DFT results

## cubic Hf₃TiRh₄As₄ (space group P4̄3m, cubic)
SOGGA11 results
ne − no: 0.000

## tetragonal rubidium bisulfide (space group I4/m, tetragonal)
r²SCAN results
remark: doubtful: two programs disagree under PBEsol
ne − no: -0.060

## zinc-blende ZnSe
LDA results
ne − no: 0.000

## B8 magnesium telluride
r²SCAN results
remark: doubtful: two programs disagree under PBEsol
ne − no: 0.012

## trigonal CsScS₂O₈ (space group P3̄m1, trigonal), lattice parameters set to RbScS₂O₈ values
r²SCAN results
remark: doubtful: two programs disagree under PBEsol
ne − no: -0.035

## Mg4ZnS5 (space group I-4m2)
GGA-PBEsol results
ne − no: -0.026

## tetragonal Fr₂AsCl₅ (space group I4mm, tetragonal), +1.5% (001) biaxial strain, out-of-plane dimension fixed
GGA-PBEsol results
remark: doubtful: two programs disagree under PBEsol
ne − no: -0.125

## tetragonal CaTiN₂ (space group I4̄2d, tetragonal), lattice parameters set to CaSnN₂ values
r²SCAN results
remark: doubtful: two programs disagree under PBEsol
ne − no: -0.095

## tetragonal Ca₃AsBrCl₂ (space group P4/mmm, tetragonal)
GAM results
remark: doubtful
ne − no: -0.058

## ZnO (space group F-43m)
GGA-PBEsol results
ne − no: 0.000
experiment: ZnO (zincite, P63mc): size of the birefringence 0.016 (at 589 nm, natural crystal, 99.63% ZnO)

## tetragonal ZnInAlS₄ (space group I4̄, tetragonal)
GGA-PBEsol results
ne − no: 0.003

## cubic Cu₈SeO₃ (space group F4̄3m, cubic)
r2SCAN+D4 results
ne − no: 0.000

## cubic ordered Ba₀.₂₅Ca₀.₇₅Se (space group Pm3̄m, cubic)
GGA-PBEsol results
ne − no: 0.000

## tetragonal BeGa₂SiN₄ (space group I4̄2m, tetragonal)
GGA-PBEsol results
ne − no: 0.023

## InHCl (space group I4/mmm)
r²SCAN results
remark: doubtful: two programs disagree under PBEsol
ne − no: -0.212

## rhombohedral YAsO₃ (space group R3m, rhombohedral)
GGA-PBEsol results
ne − no: -0.088

## trigonal YAgS₂ (space group P3m1, trigonal)
GGA-PBEsol results
remark: doubtful: two programs disagree under PBEsol
ne − no: -0.027

## TaNO (space group I41md), -1.5% biaxial strain in the (001) plane
GGA-PBEsol results
remark: doubtful: two programs disagree under PBEsol
ne − no: -0.091

## hexagonal Ca₃BSbO₃ (space group P6₃/mmc, hexagonal)
GGA-PBEsol results
ne − no: -0.126

## SrCa2As2 (space group P-3m1), -1.2% biaxial strain in the (0001) plane
r²SCAN results
remark: doubtful: two programs disagree under PBEsol
ne − no: 0.074

## cubic Mg₃BeSe₄ (space group P4̄3m, cubic)
LDA results
ne − no: 0.000

## rhombohedral Zn₂InGa₃O₈ (space group R3̄m, rhombohedral)
r²SCAN results
remark: doubtful: two programs disagree under PBEsol
ne − no: 0.034

## Cu3As (space group Pm-3m)
GGA-PBEsol results
ne − no: 0.000

## cubic CsVN₂ (space group Fd3̄m, cubic)
GGA-PBEsol results
ne − no: 0.000

## cubic ordered ZnTe₀.₂₅Se₀.₇₅ (space group P4̄3m, cubic)
GGA-PBEsol results
ne − no: 0.000

## tetragonal RbMgAgTe₂ (space group I4̄m2, tetragonal), +1% [001] uniaxial strain
GGA-PBEsol results
remark: doubtful: two programs disagree under PBEsol
ne − no: -0.137

## cubic Ti₄Pd₃PtGe₄ (space group P4̄3m, cubic)
GGA-PBEsol results
ne − no: 0.000

## rhombohedral MgCaSe₂ (space group R3m, rhombohedral)
GGA-PBEsol results
ne − no: -0.031

## tetragonal Cs₃KAuCl₃ (space group P4/mmm, tetragonal)
GGA-PBEsol results
remark: doubtful: two programs disagree under PBEsol
ne − no: -0.062

## cubic Au₃TaTe₄ (space group P4̄3m, cubic)
GGA-PBEsol results
ne − no: 0.000

## rhombohedral Mg₂NBr (space group R3̄m, rhombohedral)
GGA-PBEsol results
ne − no: 0.142

## rhombohedral ordered Ga₀.₂Al₀.₈P (space group R3m, rhombohedral)
GGA-PBEsol results
ne − no: -0.011